Simulation summary

| Formula | Case | Functional | Remark | Average Si-W distance in the surface bonds [Å] | Mean Bader (QTAIM) charge of a molecule's largest adsorbed fragment [e] | Supercell dipole moment change from the uninhibited surface, positive when the positive end points to the vacuum [e Å] |
|---|---|---|---|---|---|---|
| pristine W(110) | full inhibitor layer of butylsilane (bound by SiH3(nBu) → SiC4H11* + ½ H2), grafting density 4.7 molecules/nm², 1.48 nm² simulation cell | r2SCAN+rVV10 | a denser layer of further products may form | 2.53 | -0.54 | 1.27 |